Calculated properties

At the r2SCAN+rVV10 level, Zr2CrWTa4C8 (P-1) shows an electronic density of states near the Fermi level (within about 0.4 eV) of 0.297 states/eV per atom, a spin polarization near the Fermi level of -1.86 % and a largest local spin magnetic moment μ_spin of 2.380 μB.
At the r2SCAN meta-GGA level, tetragonal Pu2O2ICl (P4mm) (remark: doubtful: the cell isn't fully relaxed) shows an electronic density of states near the Fermi level (within about 0.4 eV) of 1.107 states/eV per atom, a spin polarization near the Fermi level of 100 %, a largest local spin magnetic moment μ_spin of 4.431 μB and a formation energy referenced to the P4/nmm phases of PuOCl and PuOI of 48.09 meV per atom.
At the DFT (PBEsol) level, orthorhombic LaPtAuAl5 (Imm2) shows an electronic density of states near the Fermi level (within about 0.2 eV) of 0.311 states/eV per atom.
According to MACE-MPA-0+D3(BJ) (machine-learned potential), SnGe2SiO8 (P2/m) has a formation energy of -2.09 eV per atom.
According to r2SCAN meta-GGA, a neutral In vacancy (site 1 of 3) in trigonal In3Ga5Se6S2 (P3m1) (48-atom cell, from the pure elements) (remark: doubtful: it includes the strain energy of another functional's geometry) has an E_form of 2.34 eV.
According to TM, La4SnPb3O4 (I4mm) has a formation energy of -2.23 eV per atom.
According to HISS, a Nb atom occupying a Mo lattice site (site 1 of 3) in trigonal Ta2Mo3C2N3 (P3m1) (1 in 12) has an electronic density of states near the Fermi level (within about 0.4 eV) of 0.118 states/eV per atom.
At the r2SCAN+D3(BJ)-ATM level, the (100) facet of tetragonal zircon BiVO4 (I4_1/amd) (3.7 Å film) shows a conduction band minimum below the vacuum level of 4.04 eV.
At the HISS+SOC level, the (001) surface of Y2Sc5N7 (C2/m) (14.3 Å film) shows a calculated band gap of 1.79 eV.
According to r2SCAN+D3(BJ), a S atom occupying a Cl lattice site in monoclinic ThSe2Cl2 (C2/m) (1 in 12) has an a of 6.941 Å, a lattice constant b of 13.51 Å, a unit-cell edge length c of 6.828 Å, an average distance from the dopant site to its 2 nearest neighbors of 2.638 Å and a volumetric strain based on volume per atom of -0.618 %.
At the PET-OMat-S (machine-learned potential) level, Mn substituting for Nb in Nb3Ir (Pm-3n) (1 in 24) shows an energy of substitution of 0.77 eV.
According to DFT (PBEsol), trigonal SrFeOsO6 (P312) (remark: doubtful) has a calculated band gap of 0.00 eV.
At the r2SCAN meta-GGA level, the (010) facet of orthorhombic HfCoSi (Pnma) (7.6 Å film) shows an average nearest-neighbor distance of 2.384 Å, a separation of the film's two opposite outermost atomic planes of 6.061 Å and a min. internuclear distance of 2.216 Å.
According to r2SCAN+rVV10, Y substituting for Ba (site 2 of 2) in 6H-BaFeO3 (P63/mmc) (1 in 6) (remark: doubtful: it includes the strain energy of another functional's geometry) has an energy of substitution of -1.47 eV.
At the DFT (PBEsol) level, an Ir atom occupying a Ru lattice site in modified-fluorite RuO2 (1 in 8) shows an energy of substitution of 0.58 eV.
According to r2SCAN meta-GGA, α-Sn has an electronic density of states near the Fermi level (within about 0.4 eV) of 0.054 states/eV per atom.
According to DFT (PBEsol), tetragonal ZrTiCo2Ni12 (I4/mmm) has a D_calc of 8.910 g/cc, an average nearest-neighbor distance of 2.444 Å, an a of 7.105 Å, a unit-cell edge length c of 7.098 Å, an average distance from Ti to its 12 nearest neighbors of 2.516 Å and an average distance from Zr to its 12 nearest neighbors of 2.572 Å.
According to DFT-LDA, Hf3TiIn2Al2 (I4mm) (remark: doubtful: it includes the strain energy of another functional's geometry) has a formation energy referenced to the P4/mmm phases of Ti2InAl and Hf2InAl of 5.786 meV per atom.
At the DFT (PBEsol) level, a Ga atom occupying a Si lattice site in orthorhombic Mo4C3Si (Pmm2) (1 in 4) shows an electronic density of states near the Fermi level (within about 0.4 eV) of 0.400 states/eV per atom.
At the MS-B86bl level, a Ca atom occupying a Sn lattice site in cubic Nb3Sn (1 in 8) (remark: doubtful: it includes the strain energy of another functional's geometry) shows an energy of substitution of 4.14 eV.
According to LAK, a Br atom occupying a Se lattice site (site 1 of 4) in 4H-NbSe2 (1 in 24) has an electronic density of states near the Fermi level (within about 0.4 eV) of 0.695 states/eV per atom.
According to HSE06 hybrid DFT, the (100) facet of monoclinic Sc2V3O8 (C2/m) (9.9 Å film) has a largest local spin magnetic moment μ_spin of 1.463 μB.
According to r2SCAN meta-GGA, monoclinic La6As2SbBi3 (C2/m) has a formation energy of -1.51 eV per atom.
At the HSE06 hybrid DFT level, a Si atom occupying a P lattice site (site 2 of 4) in monoclinic In2GaP2As (Cm) (1 in 12) (remark: doubtful: it includes the strain energy of another functional's geometry) shows an energy of substitution of 2.22 eV.